Crystal & System & Method & Remark & Result \\
\hline
the gas-phase ligand exchange SiH3N(CH3)2 + Al(C2H5)3 → SiH2(CH2CH3)(N(CH3)2) + AlH(C2H5)2 & - & transition-state theory with Eckart tunneling on ωB97M-V//ωB97X-D3(BJ) & not checked against measurements & log₁₀ of the rate coefficient in cm³ molecule⁻¹ s⁻¹ at 100 °C in the high-pressure limit -23.7; log₁₀ of the rate coefficient in cm³ molecule⁻¹ s⁻¹ at 200 °C in the high-pressure limit -22.2; log₁₀ of the rate coefficient in cm³ molecule⁻¹ s⁻¹ at 300 °C in the high-pressure limit -21.2; log₁₀ of the rate coefficient in cm³ molecule⁻¹ s⁻¹ at 400 °C in the high-pressure limit -20.5 \\
monoclinic (P21/c) ZrO2 with Y on 6.25% of the cation sites, compensating vacancies on 1.56% of the O sites and uncompensated vacancies on 1.56% of the O sites & stress-free, one quasi-random Zr30Y2O62 cell & HSE06 on r2SCAN+rVV10 geometries & not checked against measurements & calculated energy gap (counting any defect levels) 2.29 eV \\
baddeleyite-type HfO2 & Cr_{Hf} defect, charge -2, spin 2, about C1 symmetry, nucleus: O with 2 Hf at 1.97 to 2.08 Å and 1 Cr at 1.98 Å, 1.98 Å from the atom with the most spin & r2SCAN on HSE06 geometries & in a test radical the isotropic part was over 25% off the all-electron value & ¹⁷O A_iso -0.64 MHz; ¹⁷O anisotropic hfi parameter (A∥ − a)/2 0.71 MHz \\
the gas-phase dissociation IrCp2⁺ → IrCp⁺ + Cp & - & ωB97M-V//ωB97X-D3(BJ) & not checked against measurements & 0 K dissociation energy 6.92 eV \\
the gas-phase reaction HF + Si(NH2)4 → NH3 + SiF(NH2)3 & second reactant: a molecular model of an amino group; surface modeled: silicon nitride & r2SCAN-D4//ωB97X-D3(BJ) & not checked against measurements; part of the path wasn't followed, so the barrier may be higher & activation enthalpy at 298 K relative to the separated reactants on the singlet surface -11.2 kJ/mol \\
polar orthorhombic (Pca2_1) HfO2, Zr on 25% of cation sites, dopants filling adjacent cation planes in turn, planes normal to the polar phase's c axis & stress-free Hf24Zr8O64 cell, monodomain, 1 = long axis, 3 = polarization direction with fluorite as the nonpolar reference & DFT-PBEsol & not checked against measurements & C44 89 GPa; C55 91 GPa; C66 131 GPa \\
O interstitial in amorphous In-Ga-Zn-O (In:Ga:Zn = 2:1:2) & site relaxing to a peroxide at q = 0, with O–Ga = 1.98 Å and O–In = 2.24 Å on one O, O–Zn = 1.95 and 1.99 Å on the other & DD-PBE0 & a learned potential made the glass; not checked against measurements, and a related check on crystals missed; a single hole may be bound too weakly; one site in one model; a lower form of another sort isn't counted & (0/-) thermodynamic transition level below the conduction band edge 0.56 eV; (-/2-) thermodynamic transition level below the conduction band edge 1.84 eV; (0/-) thermodynamic transition level above the valence band edge 2.51 eV; (-/2-) thermodynamic transition level above the valence band edge 1.23 eV \\
cleavage of the Ge–Si bond by aqueous HF2⁻ in the GeH2(SiH3)-SiH3 cluster model of SiGe & with 3 extra water molecules treated explicitly, 1 mol L⁻¹ etchant, direct pathway involving no adduct & DLPNO-CCSD(T)/CBS//B3LYP-D4 plus ωB97M-V/SMD solvation & this method missed its lab check; the change with temperature is unreliable; ωB97M-V's barriers for Ge and SiGe are far above those from measured etch rates & log10 of the reaction rate per bond in 1/s from the Eyring equation at 80 °C with 1 M etchant -14.8 \\